DFT results

| crystal | symmetry | system | functional | remark | result |
|---|---|---|---|---|---|
| amorphous Si3N4 with 4.3 F and 4.3 NH per nm² | - | band of the N-H stretch of weakly hydrogen-bonded NH bonded to two Si (one mode per cell), 1.2 nm² cell | PBEsol | such values missed their lab check in r2SCAN+rVV10; one small patch, and a learned potential made the glass | vibrational frequency in the harmonic approximation 3455 1/cm |
| initially bare Ir(111), after adsorbing 23.6 F per nm² | - | reaction HF(g) → F(surface) + 1/2 H2(g), 0.76 nm² cell | r2SCAN+rVV10 | this method missed its lab check; a rebuilt layer, which a real surface needn't reach | coverage-averaged reaction energy, 0 → this coverage 0.51 eV |
| free-standing (011) slab of polar orthorhombic (Pca21) HfO2 with 8 cation layers | - | bulk P along [001], H2O surface density of 5 per 37 Å² on each of the two faces | r2SCAN+rVV10 | not checked against measurements; includes the effect of the field from its faces' net charge | slab energy in excess of the bulk crystal and free H2O at 0 K, divided by the total area of both surfaces -0.620 J/m²; formation energy relative to monoclinic P21/c bulk and gas-phase H2O at 0 K -135.0 meV per cation |
| C2H4/RhAl(110), Al/Rh-terminated surface | - | slab cell with a surface area of 1.01 nm² | optB88-vdW//rev-vdW-DF2 | not checked against measurements; a forced packing, past saturation | mean energy of adsorption per adsorbed species at 6.9 nm⁻² (more negative = stronger binding, zero = unbound) -0.36 eV; mean energy of adsorption per adsorbed species at 7.9 nm⁻² (more negative = stronger binding, zero = unbound) -0.02 eV |
| methylated a-SiO2 slab modeling SiOCH, bearing 2.8 Si-CH3 groups and 1.4 OH groups per nm² | - | reaction C-H* + RuO4 → C-(RuO4·H)* at a full inhibitor layer of methanesulfonic acid (bound by MeSO3H + OH* → CH3SO3* + H2O; 0.7 per nm²), 1.45 nm² slab cell, gas phase at 10 Pa | transition-state theory on HSE06-D3(BJ)//r2SCAN+rVV10 | not checked against measurements; one patch of a glass that a learned potential made; the slab may have a lower form; with estimated vibrations | Arrhenius activation energy of the surface reaction starting from the adsorbed state at 250 °C 1.17 eV; log10 of the rate constant from the adsorbed state in s⁻¹ at 250 °C 0.4; log10 of the reverse rate constant in s⁻¹ at 250 °C -6.7; base-10 logarithm of the per-site forward rate in s⁻¹ at 250 °C, assuming no reverse reaction -5.9 |
| gas-phase atomization of CuO to Cu + O | - | - | CCSD(T)//ωB97X-D3(BJ) | not checked against measurements | bond dissociation energy D_0 2.84 eV |
| H-covered Si(001)-2×1 with unrebonded SB steps | - | reaction H* + H* → H2(g) (recombinative desorption) at two neighbouring atoms of a step's edge (Si-H and Si-H), 4.73 nm² cell | HSE06-D3(BJ)//r2SCAN+rVV10 | r2SCAN+rVV10 missed its lab check on barriers; a spin crossing wasn't calculated | ΔE‡ 2.39 eV; overall activation energy, largest rise from any state to a later one, with desorption included 2.39 eV |
| Ru (0001), bare | - | reaction Ru(EtCp)(NC4H4) → C11H12NRu* + H* (by C-H scission; Ru(EtCp)(NC4H4) = (ethylcyclopentadienyl)(pyrrolyl)ruthenium) at a full inhibitor layer of acetylacetone (enol) (bound by Hacac → C5H7O2* + ½ H2; 2.5 per nm²), 1.57 nm² slab cell, gas phase at 10 Pa | transition-state theory on r2SCAN+rVV10 | not checked against measurements; a spectator ligand has slipped on or left its metal; an unconfirmed saddle; other bonds change too; the inhibitors move aside, over an unknown barrier; the top may be a constrained point on the way into the layer; with estimated vibrations | Arrhenius activation energy of the surface reaction starting from the adsorbed state at 250 °C 1.93 eV; log10 of the attempt frequency for reaction from the adsorbed state in s⁻¹ at 250 °C 12.6; log10 of the rate constant from the adsorbed state in s⁻¹ at 250 °C -5.9; log10 of the reverse rate constant in s⁻¹ at 250 °C 8.3; log10 of the reactive uptake coefficient at 250 °C -16.0 |
| gaseous methanol (MeOH) | - | O atom (bonded to H and C), isolated molecule | r2SCAN ΔSCF on r2SCAN+rVV10 geometries | - | oxygen 1s ionisation energy referred to the vacuum level and calibrated against one measured line 539.10 eV; E_B(O 1s) − E_B(O 1s of O bonded to 2 H in gas-phase H2O) -0.80 eV; initial-state contribution to the O 1s core-level shift relative to O bonded to 2 H in gas-phase H2O -0.09 eV; O 1s final-state shift (screening part only) vs. O bonded to 2 H in H2O(g) -0.71 eV |
| polar Pca2₁ phase of ZrO2 with 3.12 cat.% Ca and compensating vacancies on 1.56% of O sites | - | film constrained in plane to the (001) net of the polar phase, biaxially strained by +3%, own lowest-energy orientation, alloy modeled by one Zr31CaO63 SQS | HSE06 on r2SCAN+rVV10 geometries | not checked against measurements | calculated bandgap (counting any defect levels) 5.08 eV |
| CaAl2Si2 | P-3m1 | r2SCAN structure | HSE06 + Boltzmann transport with a constant relaxation time | the same calculation in r2SCAN missed its lab check on Hall coefficients for a constant mean free path; its Fermi surface is small, so slight doping could change this greatly; a component's sign depends on the scattering that is assumed; may not be converged; so anisotropic that a polycrystal's value can lie far from the mean | initial slope dρ_H/dB of the ordinary Hall resistivity for B ∥ a at 295 K (negative if electron-like) 38.6 ×10⁻¹⁰ m³/C; ordinary weak-field Hall coefficient at 295 K with the field along the c axis (negative for electron-like carriers) 41.7 ×10⁻¹⁰ m³/C; direction-averaged ordinary low-field Hall coefficient R_H at 295 K (negative for electrons) 39.6 ×10⁻¹⁰ m³/C |
| hydroxylated α-Al2O3(0001) surface with 15.3 bridging OH groups per nm² | - | C atom (in C3H8HfN; bonded to 2 H, N and C) of the adsorbed product of the step O-H* + (O)2Hf(NEtMe)2* → (O)3Hf(NEtMe)* + HNEtMe (earlier: Hf(NEtMe)4 binds at O-H and loses NEtMe as HNEtMe, then the grafted group loses NEtMe as HNEtMe to another O-H), areal coverage of 0.73 per square nanometer | r2SCAN on r2SCAN+rVV10 geometries | the product may have lower forms | Bader charge on C in the ground state 0.45 e; q_Bader(C) with the core hole (hole charge included) -0.71 e; extra electrons in the adsorbate's Bader volumes with the core hole relative to the ground state (overestimate of charge transfer) 0.15 |
| gaseous MoO2(acac) | - | name: (acetylacetonato)dioxomolybdenum | r2SCAN-D4//ωB97X-D3(BJ) | not checked against measurements | vertical ionization potential 7.36 eV; adiabatic ionization energy (AIE) 6.92 eV; electron affinity at the fixed neutral geometry 1.22 eV |
| amorphous In-Ga-Zn-O (In:Ga:Zn = 2:1:1) | - | O atom (neighbours Ga at 1.81 Å (which has 3 O), In at 2.11 Å (5 O), In at 2.16 Å (7 O); 2.25 Å from the defect) at an O vacancy holding one H (charge 0; as H on metal; the missing O was bonded to 3 In and 1 Ga; nearest metals In at 1.8 Å, In at 2.4 Å, Ga at 2.5 Å, In at 3.5 Å and In at 3.6 Å) | HSE06 on r2SCAN geometries | a learned potential made the glass; this form is never the stable one in HSE06 | site-projected s spin magnetisation (PAW sphere) 0.005 electrons; p-projected spin density integrated over the atomic PAW sphere 0.079 electrons |
| the gas-phase reaction MoOCl4 + cyclo[OSiH2OSiH2OSiH2] → MoO(OSiH2OSiH2OSiH2Cl)Cl3 | - | second reactant: a molecular model of a siloxane ring of three Si; surface modeled: silica | PBE0-D3(BJ)//ωB97X-D3(BJ) | not checked against measurements | enthalpy of activation at 298 K (singlet pathway, from separated reactants) 61.7 kJ mol⁻¹ |
| Si0.5Ge0.5(001) 2×1, Cl-covered, strained to Si, −2.0% | - | reaction SiCl2(g) + Cl* → SiCl3* (insertion in a surface bond) at a surface Si atom, in-plane supercell area 2.36 nm² | transition-state theory on r2SCAN+rVV10 | not checked against measurements; one random arrangement of the alloy | log₁₀ of the first-order rate constant for reaction from the adsorbed state, in s⁻¹, at 800 °C 10.0 |
| Al(iPr-amd)Cl adsorbed on Al/Ni-terminated NiAl(110) | - | iPr-amd: N,N'-diisopropylacetamidinate | rev-vdW-DF2 | - | nearest surface Ni distance from adsorbate Al 2.35 Å; shortest bond from adsorbate Al to surface Al 3.01 Å; nearest surface Al distance from adsorbate Cl 2.57 Å; Al–C bond length in the adsorbate 2.36 Å; longest intra-adsorbate C-C bond length 1.53 Å; longest Al-N bond length in the adsorbate 1.94 Å |
| Ta_6 cluster on the clean TiC(100) surface | - | most stable of the structures adsorbed flat | r2SCAN+rVV10 | the program warned about an electronic state | shortest intracluster Ta–Ta distance 2.51 Å; minimum distance to surface C atoms 1.99 Å; Σq_Bader over the cluster atoms 1.89 e; sum of the Hirshfeld spin moments of the cluster atoms 0.6 Bohr magnetons; adhesion energy from a single-point free-cluster reference at the supported geometry (positive if bound) 20.11 eV |
| clean RuAl(110) surface | - | O atom (in C4H10AlO; bonded to C and Al, and to Al of the surface) of reacted AlMe2(OiPr) (split into C4H10AlO (on Al and Ru) and CH3 (on Ru)), areal coverage of 1.00 per square nanometer | PBEsol ΔSCF on r2SCAN+rVV10 geometries | not checked against measurements; other products may be lower | core-level O 1s binding-energy shift (relative to O bonded to C and Al in gaseous AlMe2(OiPr), after adding the adsorbate-free surface's work function) -0.49 eV |
| adsorbed cyclo[C(CH3)(SiH2)CHCHCHCH] on the Si-terminated PtSi(011) surface (axes b < a < c) | - | - | rev-vdW-DF2 | - | nearest surface Pt distance from adsorbate Si 2.42 Å; nearest surface Si distance from adsorbate C 1.96 Å; longest intra-adsorbate C-C bond length 1.57 Å; C–Si bond length in the adsorbate 1.90 Å; Si–H bond length in the adsorbate 1.50 Å |
| InGaZnO4 (amorphous) | - | Ga atom (bonded to 4 O; 3.60 Å from the defect) at an O vacancy (charge +2; the missing O was bonded to 2 In and 1 Zn; nearest metals In at 2.0 Å, In at 2.1 Å, Zn at 2.8 Å, Zn at 3.5 Å and Ga at 3.6 Å) | LAK on r2SCAN geometries | such values missed their lab check; a learned potential made the glass; includes a lasting rearrangement of the glass; the sign means little, as η is near 1 | NQCC C_Q for Ga-71 14.2 MHz |
| δ-ZnCl2(100) | - | top Zn atom (originally bonded to 4 Cl) carrying 2 OCH3 (the surface has 2 Cl fewer), 1.82 nm² cell | r2SCAN+rVV10 | - | Zn Bader charge 1.29 e; combined Bader charge of the ligands -1.28 e; outward atomic displacement of Zn -0.16 Å; shortest bond length between the Zn atom and the surface 2.25 Å; CN of Zn to the surface (remaining bonds, excluding ligands) 2 |
| gaseous CoC4O4 in the saturated vapor over solid Co2(CO)8 | - | molecular solid, P21/m, 4 f.u. per primitive cell | r2SCAN-D4//rev-vdW-DF2 | the same calculation in rev-vdW-DF2 missed its lab check on differences between like compounds; melting and decomposition are ignored; this method overstates metal-organics' vapor pressures, on average over tenfold | mol. frac. at temp. where VP is 1 Torr 1.1e-07 |
| amorphous In-Zn-O with In:Zn = 1:1 | - | O atom (bonded to 3 In and 1 Zn at 2.13 to 2.24 Å), sample 3, generated by quenching, no defect introduced | HSE06 on r2SCAN geometries | such values missed their lab check; a learned potential made the glass | nuclear quadrupole coupling constant C_Q of ¹⁷O -2.01 MHz |